crystal, space group, system, functional, remark, result, experiment
Cd5Zn2SSe6, R3m, -, MACE-MPA-0 (machine-learned potential), -, lowest optical phonon frequency at Γ (imaginary shown as negative) 19.58 cm^-1, -
N2 O1 Zr2, "I4/mmm, #139", -, DFT-PBEsol, doubtful, directionally averaged hole effective mass (harmonic mean) 0.652 m0, -
thortveitite-type In2Ge2O7, C2/m, at 10 GPa, HSE06@PBE, -, computed minimum vertical band gap 4.249 eV, In2Ge2O7 (C2/m) at ambient pressure: band gap = 4.43 eV
orthorhombic-II HfO2, -, "under biaxial strain of +2% in the (010) plane, other dimensions fixed", DFT-PBE, -, energy relative to the unstrained structure 13.16 meV/atom; half-trace of the in-plane stress tensor (compression negative) 10.32 GPa, -
Mn1 O4 P1, "Cmcm, #63", -, DFT-PBEsol, -, net spin moment 0.7 Bohr magnetons per atom, -
As1 Li1 Mn1 O4, "I-4, #82", -0.8% uniaxial deformation along [001], DFT-PBE, -, avg. transverse strain ε_T 0.345 %, -
vacancy-ordered double perovskite Cs2SnCl6, "Fm-3m, #225", (001)-plane biaxial strain: -1%, DFT-PBE, -, ρ_calc 3.241 g/cm³; mean nearest-neighbor separation 2.763 Å; minimum distance from Cs to its nearest neighbors 3.764 Å; distance from cesium to the furthest atom in its first coordination sphere 3.799 Å; ε_⊥ (normal to the (001) plane) 0.935 %, -
Cd1 Ni4 O8 Sr1, "Imm2, #44", -, DFT (r2SCAN), -, net spin moment 0.0 Bohr magnetons per atom, -
Fe3 Hf2 P2 Si2, "Cmce, #64", -, DFT-PBE, -, cell parameter a 5.314 Å; unit-cell parameter b 13.48 Å; c-axis length 6.599 Å, -
Cr1 In1 Na2 O4, "C2/m, #12", (001)-plane biaxial strain: -1.5%, DFT-PBE, -, cell parameter a 10.85 Å; unit-cell parameter b 3.104 Å; c-axis length 5.529 Å; ρ_calc 5.000 g/cm³; mean nearest-neighbor separation 2.146 Å; minimum distance from Cr to its nearest neighbors 2.054 Å, -
Li1 Na2 O4 Sb1, "P-6m2, #187", (0001)-plane biaxial strain: -0.5%, DFT-PBE, -, cell volume per atom 14 Å3/atom, -
Cl6 Ir1 Ru1, -, "freestanding sheet, ε = +2% along the shortest lattice translation, zero transverse strain", DFT-PBEsol, -, work function φ 5.8 eV, -
simple cubic Sn, -, optimized from Pm-3m input geometry, DFT-PBE, -, cell parameter a 3.089 Å; ρ_calc 6.686 g/cm³; mean nearest-neighbor separation 3.089 Å; minimum pair distance r_min around Sn sites 3.089 Å, "Sn (β (white, body-centred tetragonal), I41/amd): density = 7.29 g/cm³"
Ge1 Mg2 O6 Si1, "Cm, #8", -, DFT (LDA), doubtful: it includes the strain energy of another functional's geometry, E_form -2.8 eV atom⁻¹, -
Ga2 In1 P3, "Imm2, #44", (001)-plane biaxial strain: -2%, HSE06@PBE, -, computed energy gap 2.0 eV, -
B1 SiC, -, -, PBE+D3(BJ), doubtful: it includes the strain energy of another functional's geometry, E_form 0.4 eV atom⁻¹, SiC (phase not stated): formation enthalpy = -65.3 kJ/mol (298 K)
Hg1 Se1 Te1 Zn1, "P3m1, #156", -, Stillinger-Weber (force field), without LO-TO splitting, ω_max(Γ) 291 cm^-1, -
anti-Ruddlesden–Popper Ca4As2O, -, +1% uniaxial deformation along [001], DFT-PBEsol, -, lowest optical phonon frequency at Γ (imaginary shown as negative) 80.04 cm^-1, -
AlB7N8, P-6m2, -, PBE+D3, -, cell volume per atom 10 Å3/atom, -
Mo1 Si6 W2, "C2/m, #12", (001)-plane biaxial strain: -1%, DFT-PBEsol, -, energy relative to the unstrained structure 4.786 meV/atom; half-trace of the in-plane stress tensor (compression negative) -5.718 GPa, -
AuAg, P-6m2, -, LAK, -, avg. Fermi velocity v_F 13.62 10⁵ m/s, -
Cu2 Ge1 O2, "C2/c, #15", -, DFT-PBE, -, effective mass of electrons 0.53 m0, -
Hf7 Sr1, "Pmm2, #25", -, DFT-PBE, without LO-TO splitting, ω_max(Γ) 176 cm^-1, -
Ge1 O8 Si3, "C2, #5", (001)-plane biaxial strain: -0.5%, GLLB-SC, -, effective mass of electrons 0.72 m0, -